Computed values

[r2SCAN+rVV10 with HSE06 band edges] F-43m GaP(110) on P63/mmc BN(0001): VBM of GaP relative to BN = 1.14 eV, CBM of GaP relative to BN = -2.17 eV
[r2SCAN+rVV10 with HSE06 band edges] Fm-3m BaS(100) on Pnma BaCeO3(010): VBM of BaS relative to BaCeO3 = 1.29 eV, CBM of BaS relative to BaCeO3 = 0.455 eV